Computed values

r2SCAN meta-GGA run on Ba₂FeSbO₆ (space group No. 225) finished: net magnetization = 0.00 μB/atom
r2SCAN meta-GGA run on TcP₂O₇ (space group No. 122) finished: net magnetization = 0.00 μB/atom
DFT (PBE) run on NdTaON₂ (space group No. 62) (remark: 4f moments left out) finished: net magnetization = 0.00 μB/atom
r2SCAN meta-GGA run on Li3LaSb2 (space group P-3m1) finished: net magnetization = 0.00 μB/atom